(010)-oriented CdZn4Se2Te3 surface in Cm, 6.3 Å film
functional: DFT-PBEsol
surface formation energy: 0.4 J m⁻²

(11-20)-oriented Sc4PtNi2Au surface in R-3m, 6.8 Å film
functional: DFT-r2SCAN
surface formation energy: 1.3 J m⁻²

(010)-oriented HfZr3Nb surface in P-1, 21.0 Å film
functional: r²SCAN+SOC
remark: doubtful: it includes the strain energy of another functional's geometry
surface formation energy: 1.7 J m⁻²

(001)-oriented Hf2Pt3 surface in I4/mmm, 14.6 Å film
functional: PET-OMAD-S (machine-learned potential)
surface formation energy: 2.0 J m⁻²

(100)-oriented Sr2As surface in I4/mmm, 4.8 Å film
functional: HSEsol
remark: doubtful: it includes the strain energy of another functional's geometry
surface formation energy: 0.3 J m⁻²

(010)-oriented NbW3Mo surface in Fmm2, 6.7 Å film
functional: r²SCAN+SOC
remark: doubtful: it includes the strain energy of another functional's geometry
surface formation energy: 3.3 J m⁻²

(11-20)-oriented GeSi8C surface in R3m, 7.4 Å film
functional: DFT-PBEsol
surface formation energy: 1.1 J m⁻²

TaCu5 in P4/mmm, (101) surface, 7.8 Å film
functional: DFT-PBEsol
surface formation energy: 2.1 J m⁻²